First-principles data

harmonic transition-state theory on rev-vdW-DF2 run on HCOOH* → COOH* + H* step on the (0001) facet of Ru precovered with 1.3 COD per nm², 1.59 nm² cell, cod: 1,5-cyclooctadiene (remark: this method missed its lab check on clean surfaces' barriers) finished: log10 k_fwd (s⁻¹) at 200 °C = 11.1, log10 k_fwd (s⁻¹) at 300 °C = 11.3, log10 k_fwd (s⁻¹) at 400 °C = 11.5, log10 of the site-normalized backward rate constant in s⁻¹ at unit coverages, 300 °C = 2.4
LAK on r2SCAN geometries run on indium zinc oxide (amorphous, 2 In per 1 Zn), O atom (bonded to 2 In and 2 Zn; 3.32 Å from the defect) at an O vacancy (charge +2; the missing O was bonded to 4 In; nearest metals In at 2.1 Å, In at 2.3 Å, In at 2.5 Å, In at 2.6 Å and In at 3.3 Å) (remark: such values missed their lab check; a learned potential made the glass) finished: electric quadrupole coupling constant C_Q of the O-17 nucleus = 2.62 MHz
r2SCAN+rVV10//rev-vdW-DF2 run on reaction Rh(EtCp)(cod)* + O* → Rh(EtCp)* + cyclo[CH(O)CH2CH2CHCHCH2CH2CH]* on Rh(211) precovered with 7.9 O per nm², 1.78 nm² cell, cod: 1,5-cyclooctadiene (remark: the same calculation in rev-vdW-DF2 missed its lab check on clean surfaces' barriers; the barrier may be too high, as the path starts above the reactants' lowest state; the layer rearranges into a higher form than its reference, and a lower one may exist; the clean surface was searched harder than the layer; only an estimate, as no saddle converged; the slab's lower magnetic state isn't used; it binds differently on the clean surface; the clean surface's cell may differ in width; the clean surface's value is doubtful) finished: ETS(covered) − ETS(clean), both relative to the gas phase = 3.27 eV
HSE run on interstitial C near the interface of nitrided SiO2 on the polar faces of 4H-SiC, 1.8 Å into the amorphous SiO2 from interface 1, the Si face, (0001), of 4H-SiC against nitrided SiO2, bonded to 1 C + 1 H at charge +2, bonded to 1 C + 2 Si at charge -2 (remark: one site in one model; the defect moves or rebonds away from this site) finished: total spin magnetic moment (q = 0) = 0.00 μ_B, nearest-neighbor distance of the C atom, to C, charge state 0 = 1.214 Å, q_IAO(C), charge state 0 = -0.31 e
r2SCAN+rVV10 run on clean Cu(111) surface, Cl atom (in Cl4Ta; bonded to Ta, and to Cu of the surface; one of 3 alike) of the adsorbed product of the step TaCl5 → TaCl4* + Cl*, areal coverage of 1.14 per square nanometer (remark: the product may have lower forms) finished: d(Cl–Ta) = 2.39 Å, chlorine–copper bond distance to the surface = 2.47 Å, height relative to the topmost heavy atom of the surface before adsorption = 2.5 Å
LAK on r2SCAN geometries run on In-Ga-Zn oxide (amorphous, 3:2:1 metal atomic ratio), Ga atom (bonded to 4 O at 1.83 to 1.95 Å), sample 8, generated by quenching, no defect introduced (remark: such values missed their lab check; a learned potential made the glass) finished: ⁷¹Ga QCC (C_Q) = 23.9 MHz
r2SCAN+rVV10 run on ferroelectric Pca2_1 Hf0.5Zr0.5O2(001) film sandwiched between Mo(110) electrodes under short-circuit conditions, 8 cation planes thick, ordered alloy, bcc Mo strained to fit the film, abrupt single-domain model, polarization counted from cubic fluorite, with Zn in place of all the outermost cations and 1 O removed for each outermost cation at its top interface, polarized away from the top interface, planes counted from the interface that the polarization points away from (remark: not checked against measurements) finished: layer-resolved out-of-plane cation–anion polar shift (cation layer 2) = 0.45 Å, layer-resolved out-of-plane cation–anion polar shift (cation layer 3) = 0.25 Å, layer-resolved out-of-plane cation–anion polar shift (cation layer 4) = 0.26 Å, layer-resolved out-of-plane cation–anion polar shift (cation layer 5) = 0.26 Å, layer-resolved out-of-plane cation–anion polar shift (cation layer 6) = 0.26 Å, layer-resolved out-of-plane cation–anion polar shift (cation layer 7) = 0.26 Å
r2SCAN ΔSCF on r2SCAN+rVV10 geometries run on clean Nb(110) surface, surface Nb atom (bonded to 10 Nb, and to Mo and 2 Cl of the adsorbate; level with the adsorbate-free surface's top heavy atom; one of 4 alike) beside the adsorbed product of the step MoCl5 → MoCl4* + Cl*, areal coverage of 0.81 per square nanometer (remark: its lab check passed, but had no case like this; the product may have lower forms) finished: BE(Nb 3d5/2) relative to the Fermi edge with single-line experimental calibration = 202.79 eV, Nb 3d5/2 binding energy shift relative to the substrate peak = 0.52 eV, Nb 3d5/2 CLS in the initial-state approximation, relative to the substrate peak = 0.49 eV, core-hole screening contribution to the Nb 3d5/2 BE shift relative to the substrate signal = 0.03 eV
rev-vdW-DF2//r2SCAN+rVV10 run on surface-fluorinated bixbyite In2O3(111) (F coverage: 3.4 atoms/nm²), ligand transfer F* + Ga(NMe2)3 → NMe2* + GaF(NMe2)2, which hands NMe2 to a top In atom (originally bonded to 3 O and 3 F), surface area of 1.78 nm² per cell (remark: not checked against measurements; its electronic state is in doubt) finished: reaction energy with products still adsorbed, relative to the separated reactants = -0.82 eV
r2SCAN+rVV10 on r2SCAN geometries run on H-terminated Si(100)-(2×1) (one H per dimer atom), one impact of a neutral 25 eV Kr atom, θ = 0°, impact point 0.1 Å from the uppermost Si atom, impact parameter 0.58 Å to an H at +1.4 Å and 0.10 Å to an Si at 0 Å relative to the top, Ts = 0 K, at the instant of maximum projectile force (remark: not checked against measurements; one trajectory, not a mean) finished: potential energy U, with U = 0 for the slab at rest and the projectile infinitely far away = 8.54 eV
LAK on r2SCAN geometries run on indium gallium oxide (amorphous, 1 In per 5 Ga), O atom (bonded to 1 In and 2 Ga; 3.96 Å from the defect) at an O vacancy with one H 2.8 Å away (charge -1; as H on metal; the missing O was bonded to 3 Ga; the metals nearest to the vacant site are Ga at 1.5 Å, Ga at 1.7 Å, Ga at 2.2 Å, Ga at 3.2 Å and Ga at 3.3 Å) (remark: such values missed their lab check; a learned potential made the glass; metals trap two of the electrons, and in HSE06 such forms are almost never as stable as charge +1) finished: electric quadrupole coupling constant C_Q of the O-17 nucleus = 4.10 MHz
rev-vdW-DF2 run on Si2H6* on Si-terminated CoSi2(111) at a preadsorbed EtCp coverage of 3.4 nm⁻², in-plane cell area 1.49 nm² (remark: the layer has a lower arrangement that the search missed) finished: Bader net charge Q_ads = 0.01 e, adsorbate-induced work function change = 0.07 eV, highest harmonic vibrational frequency of the adsorbate = 2169 cm-1